First-principles data

[optB88-vdW] La6Rh2CoPt (R3), Pd substituting for Rh (next to 1 Co and 6 La), 1 in 8 (remark: doubtful: it includes the strain energy of another functional's geometry): substitution energy = 0.03 eV
[SevenNet-0 (machine-learned potential)] hexagonal Hf3SrAs4 (P63/mmc), neutral V(As) defect (next to 3 Hf and 3 Sr), 48 atoms per supercell, pure elements as reference: formation energy = 2.70 eV
[PET-OMat-S (machine-learned potential)] PtTe (R-3m), Be substituting for Pt, 1 in 14 (remark: doubtful: it includes the strain energy of another functional's geometry): substitution energy = 1.20 eV
[optB86b-vdW] hexagonal Ni7Mo (P-6m2), neutral Mo(Ni) defect (site 3 of 3), molybdenum-rich, 24 atoms/cell (remark: doubtful: it includes the strain energy of another functional's geometry): formation energy = 0.40 eV
[PET-OMat-S (machine-learned potential)] monoclinic GaAl2Zr6N3 (C2/m): transverse speed of sound in a polycrystal = 3.217 km/s, elastic Debye temperature = 419.5 K
[MACE-MPA-0 (machine-learned potential)] monoclinic Pt3PdSi4 (Pm): transverse speed of sound in a polycrystal = 2.439 km/s, elastic Debye temperature = 329.8 K
[PBEsol] monoclinic AlGa7N5P3 (Pm), neutral N(i) defect, 32-atom supercell (remark: doubtful: the moment doesn't fit the electron count, so bands are partly filled on this k-mesh): net spin moment of the cell = 0.503 μB, largest spin moment on one atom = 0.172 μB
[LAK] AlScO3 perovskite, Ru(Al) defect, substitution level 1/8: net spin moment of the cell = 1 μB, largest spin moment on one atom = 0.847 μB
[rVV10] SbSeCl, I(Cl) defect in a sheet, substitution level 1/12 (remark: doubtful): ionization energy = 5.86 eV
[WC] cubic ZnNiY2 (Fm-3m): density of states within about 0.4 eV of the Fermi level = 0.686 states/eV per atom
[r2SCAN] monoclinic Ga3BNAs3 (Cm), (0 1 0) slab, 5.5 Å thick film: mean distance to the nearest neighbour = 2.008 Å, distance between the film's outermost nuclei = 4.592 Å, shortest distance between two atoms = 1.389 Å
[HISS] monoclinic RuAsSe (P21/c), (0 0 1) slab, 14.1 Å thick film (remark: doubtful): work function = 5.08 eV
[PBEsol] FeNiB (Pnma), O substituting for B, 1 in 8: density of states within about 0.4 eV of the Fermi level = 0.689 states/eV per atom, spin polarisation near the Fermi level = -42.49 %, net spin moment of the cell = 18.78 μB, largest spin moment on one atom = 2.292 μB
[HSE06+D3(BJ)] trigonal SbTeBr (P3m1), free-standing 2D crystal, 5 layers thick: calculated band gap = 0.00 eV
[HSE06] tetragonal Zn4Y3Sr (P4/mmm), neutral V(Y) defect (site 3 of 3), 32 atoms per supercell, pure elements as reference (remark: doubtful: it includes the strain energy of another functional's geometry): formation energy = 2.30 eV
[HSE06] L12 TiIr3 (Pm-3m), (111) surface, 6.6 Å film: calculated band gap = 0.00 eV
[PET-OMAD-S (machine-learned potential)] cubic InCu6O8Cl (Fm-3m), neutral He(i) defect, 32 atoms per supercell, pure elements as reference: formation energy = 0.94 eV
[PBEsol] tetragonal NiFeCaSi2 (I-4m2), (1 0 0) slab, 7.7 Å thick film: density of states within about 0.2 eV of the Fermi level = 0.642 states/eV per atom, spin polarisation near the Fermi level = -4.86 %, largest spin moment on one atom = 1.726 μB
[HSE06] Pb2Sn4S3Se3 (P-3m1), (10-10) surface, 3.6 Å film: calculated smallest direct gap = 1.147 eV
[MACE-MPA-0 (machine-learned potential)] monoclinic Ga2Ni3La2 (P21/m), neutral V(Ni) defect (6-fold site), 28 atoms per supercell, pure elements as reference: formation energy = 1.11 eV
[HSE06] monoclinic LuYGe2O7 (C2), H(O) defect (site 3 of 4), substitution level 1/21: lattice constant a = 6.920 Å, lattice constant b = 9.158 Å, lattice constant c = 4.985 Å, mean distance from the doped site to its 2 nearest neighbours = 1.745 Å, change in volume per atom = 0.971 %
[PBEsol] Ni3Fe (R-3m), (11-20) surface, 6.2 Å film: calculated band gap = 0.00 eV
[LDA] CdI2-type SiS2 (P-3m1), Ru substituting for Si, 1 in 9 (remark: doubtful: the moment doesn't fit the electron count, so bands are partly filled on this k-mesh): net spin moment of the cell = 1.56 μB, largest spin moment on one atom = 0.760 μB
[PBEsol+SOC] trirutile-type Bi2MgO6, Cr(Mg) defect, substitution level 1/4 (remark: doubtful: the moment doesn't fit the electron count, so bands are partly filled on this k-mesh): net spin moment of the cell = 3.122 μB, largest spin moment on one atom = 2.612 μB, largest orbital moment on one atom, in size = 0.070 μB